Calculated properties

We ran HSE on LaLuBi<sub>2</sub> (#123) (remark: doubtful: it includes the strain energy of another functional's geometry) and found that its formation enthalpy is -1.1 eV per atom.

When GeSc2S4 (Cmme) is calculated with MS2 (remark: doubtful: it includes the strain energy of another functional's geometry), the formation enthalpy is -1.4 eV per atom.

We ran SevenNet-l3i5 (machine-learned potential) on Pt<sub>8</sub>Ag (#139) and found that its formation enthalpy is 0.0 eV per atom.

We ran BEEF-vdW on Co<sub>5</sub>Ir<sub>2</sub> (#12) (remark: doubtful: it includes the strain energy of another functional's geometry) and found that its formation enthalpy is 0.1 eV per atom.

We ran SevenNet-0 (machine-learned potential) on Ru<sub>7</sub>Ir (#139) and found that its formation enthalpy is 0.0 eV per atom.

We ran vdW-DF-cx on FeCoPt (Pnma) (remark: doubtful: it includes the strain energy of another functional's geometry) and found that its formation enthalpy is -0.1 eV per atom.

We ran r²SCAN on Mn<sub>6</sub>NO (#148) (remark: not the ground state; doubtful) and found that its formation enthalpy is 0.1 eV per atom.

When Ca<sub>7</sub>Sb<sub>3</sub>O<sub>2</sub> (#139) is calculated with MACE-MPA-0 (machine-learned potential), the formation enthalpy is -1.7 eV per atom.

When MnCo<sub>3</sub>Ni<sub>2</sub> (#38) is calculated with HSE (remark: doubtful: it includes the strain energy of another functional's geometry), the formation enthalpy is 0.1 eV per atom.

We ran LDA on RbKTe<sub>5</sub> (#8) (remark: doubtful: it includes the strain energy of another functional's geometry) and found that its formation enthalpy is -0.5 eV per atom.

We ran GGA-PBEsol on Mg<sub>2</sub>Zn<sub>3</sub>Te<sub>5</sub> (#44) and found that its formation enthalpy is -0.6 eV per atom.

We ran r²SCAN on InAl<sub>5</sub>As<sub>4</sub>Bi<sub>2</sub> (#156) and found that its formation enthalpy is -0.3 eV per atom.